Calculated properties

| crystal | system | functional | remark | infrared intensity (per cell, field normal to the surface) [km/mol] |
|---|---|---|---|---|
| α-quartz SiO2(10-10) slab with vicinal silanols at 7.6 per nm² | band of the Si-O stretch of OH bonded to Si (the higher in wavenumber of 2 such; 3 modes per cell) at the reacting site before the step O-H* + HfCl4 → O-HfCl3* + HCl, 1.3 nm² cell | GGA-PBEsol | not checked against measurements | 270 |